{"formula": "F-substituted Si(100)-(2×1):OH,H (1.7 F/nm² replacing OH, originally one OH and one H per dimer with every OH on the same side of the row)", "case": "recoil ejection of F from the surface, kick along the outward normal to the F atom, which has 1 F-Si bond to the surface and lies 0.66 Å below the highest atom, 1.18 nm² cell at 0 K, one trajectory after a recoil of 6.878 eV", "xc": "r²SCAN molecular dynamics", "E⊥(F) at t = 6.72 fs [eV]": 5.32, "E⊥(F) at t = 14.71 fs [eV]": 3.54, "E⊥(F) at t = 23.7 fs [eV]": 2.36, "E⊥(F) at t = 34.2 fs [eV]": 1.67, "E⊥(F) at t = 47.7 fs [eV]": 1.25, "E⊥(F) at t = 62.7 fs [eV]": 1.05}